Simulation summary

PW91 gives monoclinic C7 Nb5 Ta2 (space group C2/m, monoclinic) (ordering with C2/m symmetry, 33% of pairs unlike) (remark: doubtful: it includes the strain energy of another functional's geometry) a heat of formation of -0.63 eV atom⁻¹.

PET-OMat-S (machine-learned potential) predicts that trigonal C3 Ge3 Si4 Zr2 (space group P3m1, trigonal) (remark: doubtful: it includes the strain energy of another functional's geometry) has a heat of formation of 0.13 eV atom⁻¹.

PBE predicts that monoclinic Ag1 As2 Ga1 Zn1 (space group P2/m, monoclinic) has a heat of formation of 0.11 eV atom⁻¹.

PBE predicts that orthorhombic Ca1 Hf1 O6 Sn1 Sr1 (space group Pmmm, orthorhombic) has a heat of formation of -2.68 eV atom⁻¹.